Calculated properties

crystal, space group, system, method, remark, result
K₂CoPdF₆, P4/mmm, -, WC, "doubtful: a missing or small moment may come from starting with too little spin, or none", mean density of states in a window of roughly ±0.2 eV centred on E_F 0.715 states/eV per atom; spin polarization near the Fermi level -75.74 %
TaNbMo, P3m1, -, PW91, -, mean density of states in a window of roughly ±0.2 eV centred on E_F 0.951 states/eV per atom; average band velocity magnitude at E_F 4.822 10⁵ m/s
PbSiSb₂, R3m, in the unit cell of PbSiBi₂, SCAN, -, mean density of states in a window of roughly ±0.2 eV centred on E_F 0.475 states/eV per atom
VNbO₄, Cmmm, -, LDA, -, mean density of states in a window of roughly ±0.2 eV centred on E_F 0.608 states/eV per atom; spin polarization near the Fermi level 76.74 %; largest on-site spin moment 1.281 μ_B
PtPdSi₂, Pmc2₁, +1.2% biaxial strain parallel to (010), PBE, -, mean density of states in a window of roughly ±0.2 eV centred on E_F 0.248 states/eV per atom
Heusler MnPd₂Ge, -, -, PBEsol, -, mean density of states in a window of roughly ±0.2 eV centred on E_F 0.498 states/eV per atom; average band velocity magnitude at E_F 5.604 10⁵ m/s; spin polarization near the Fermi level -10.99 %; largest on-site spin moment 3.768 μ_B
CsCu₄As₃, P4/mmm, -, SCAN, -, mean density of states in a window of roughly ±0.2 eV centred on E_F 0.477 states/eV per atom
CoNiIn, P3m1, +1% biaxial strain parallel to (0001), LAK, -, mean density of states in a window of roughly ±0.2 eV centred on E_F 0.502 states/eV per atom; spin polarization near the Fermi level -36.36 %; largest on-site spin moment 1.634 μ_B
VTiO₄, Cmmm, in the unit cell of GeTiO₄, LDA, -, mean density of states in a window of roughly ±0.2 eV centred on E_F 0.537 states/eV per atom; spin polarization near the Fermi level 91.31 %; largest on-site spin moment 0.888 μ_B
AgCuPdAl, F4̄3m, -, PBEsol, -, mean density of states in a window of roughly ±0.2 eV centred on E_F 0.323 states/eV per atom; average band velocity magnitude at E_F 10.80 10⁵ m/s; Voigt–Reuss–Hill shear modulus 31.91 GPa; isotropic Young's modulus in the Voigt–Reuss–Hill (VRH) scheme 89.56 GPa; elastic constant C11 160.1 GPa; elastic constant C12 151.7 GPa
BaAu₂PbO₄, C2/m, -1.5% biaxial strain parallel to (001), PBE, -, mean density of states in a window of roughly ±0.2 eV centred on E_F 0.146 states/eV per atom; energy relative to the unstrained structure 2.585 meV/atom; mean in-plane normal stress in the tension-positive convention -1.411 GPa
NbRu, P4/mmm, -, PBE, -, mean density of states in a window of roughly ±0.2 eV centred on E_F 1.162 states/eV per atom; average band velocity magnitude at E_F 4.653 10⁵ m/s
TaMoN2, P-3m1, -1.6% biaxial strain in the (10-10) plane, PBE, -, mean density of states in a window of roughly ±0.2 eV centred on E_F 0.393 states/eV per atom; average band velocity magnitude at E_F 6.016 10⁵ m/s; energy relative to the unstrained structure 11.63 meV/atom; mean in-plane normal stress in the tension-positive convention -11.22 GPa
TiNbCo₄Al₂, P4̄m2, -, PBE, "doubtful: the average over energy may be far from the value at the Fermi level itself, and can even change the other way", mean density of states in a window of roughly ±0.2 eV centred on E_F 0.910 states/eV per atom
S, C2/m, -, PBE+D3(BJ), doubtful, mean density of states in a window of roughly ±0.2 eV centred on E_F 0.397 states/eV per atom
Ru₆GeAs, R3̄m, -, PW91, -, mean density of states in a window of roughly ±0.2 eV centred on E_F 1.169 states/eV per atom